First-principles data

cubic boron arsenide (+2% uniaxial strain along [001], other dimensions held) was studied in PBEsol, where its energy relative to the unstrained structure equals 4.552 meV/atom and its σ (uniaxial, tension positive) equals 5.408 GPa.
Within HSE06, ZnGeO3 (zinc metagermanate) (Amm2, No. 38) (+2% uniaxial strain along [010]) is found to have a calculated band gap of 3.3 eV.
Within mBEEF, Cd3Sc3As3SeS2 (Cm) is found to have a ΔEf of -0.9 eV per atom.
Within vdW-DF, Pt4AuCu (P4/mmm, No. 123) is found to have a calculated band gap of 0.0 eV.
Ba2SrNa (Cmmm, No. 65) was studied in LDA, where its ΔEf equals 0.0 eV per atom.
ordered Cd0.75Hg0.25Se0.5Te0.5 (P3m1, No. 156) was studied in HSE06, where its ΔEf equals -0.6 eV per atom.
Within PET-OMat-S (machine-learned potential), Ba2SrWO6 (Fm-3m, No. 225) (on the lattice of Ba2CaWO6) (remark: without LO-TO splitting) is found to have a top zone-centre optical mode of 868 cm-1.
Within PBEsol, LiHfRhSn (F-43m) is found to have a bulk modulus of 143 GPa.